Task: estimate the DFT-r2SCAN result for Pd4H3 [Pm-3m].
Answer: volumetric mass density 10.64 g/cm³, energy above the convex hull of competing phases 38 meV/atom, atomization energy per atom 3.41 eV atom⁻¹ and DOS at the Fermi level 0.27 per eV per atom

Q: What does r2SCAN+U give for Au5VO4 [C2/c]?
A: The volumetric mass density is 11.19 g/cm³, the energy above the convex hull of competing phases is 58 meV/atom and the DOS at the Fermi level is 0.17 per eV per atom.

Task: estimate the r2SCAN+rVV10 result for Hf4S5 [I4/mmm].
Answer: volumetric mass density 8.84 g/cm³, energy above the convex hull of competing phases 331 meV/atom, atomization energy per atom 6.12 eV atom⁻¹ and DOS at the Fermi level 0.47 per eV per atom

Task: estimate the r2SCAN+U result for CaCu2MnTc4O12 [Immm].
Answer: volumetric mass density 6.24 g/cm³ and energy above the convex hull of competing phases 21 meV/atom